compound  case  theory  DOS within ~0.2 eV of EF [states/eV per atom]  spin polarisation of the electronic states near the Fermi level [%]  largest on-site spin moment [Bohr magnetons]
ordered VS1.5Se0.5  two-dimensional (2D) nanosheet  DFT (LDA)  0.924  -11.41  0.323